## Cd4Zn2SeS3Te2 (space group Cm)
Stillinger-Weber (force field) results
cell volume per atom: 26.2 Å3/atom

## AgAu3Sn (space group C2/c)
DFT-PBEsol results
density of states N(E) averaged over approximately E_F ± 0.2 eV: 0.277 states/eV per atom
G_VRH: 22.05 GPa
E_VRH: 62.54 GPa
Poisson's ratio (Voigt–Reuss–Hill average): 0.418
longitudinal wave speed c_L in a polycrystal: 3.230 km s⁻¹
polycrystalline transverse sound velocity: 1.211 km s⁻¹

## YTl2InBr6 (space group R3), Cd substituting for Tl (site 2 of 2), 1 in 6
DFT (LDA) results
remark: doubtful: it includes the strain energy of another functional's geometry
ΔE_sub: 1.42 eV

## NbS₅Se₃W₃ (space group P3m1), neutral Nb-on-W antisite (site 3 of 3), 36-atom supercell, elemental reference states
DFT (LDA) results
remark: doubtful: it includes the strain energy of another functional's geometry
formation enthalpy: -0.86 eV

## Ca3Nb2O8 (space group C2/m)
DFT-PBEsol results
cell volume per atom: 14.4 Å3/atom

## MoCo3Si2Ge2 (space group P1)
DFT-PBEsol results
cell volume per atom: 12.4 Å3/atom

## Hf₂InN (space group R3m), (112̄0) face, 4.8 Å slab
DFT-HSE06 results
work function φ: 3.65 eV

## Al5InPAs5 (space group R3)
DFT-PBEsol results
hole conductivity effective mass (directional harmonic mean): 0.267 mₑ
formation energy referenced to the R3 phases of In₆PAs₅ and Al₆PAs₅: 4.877 meV per atom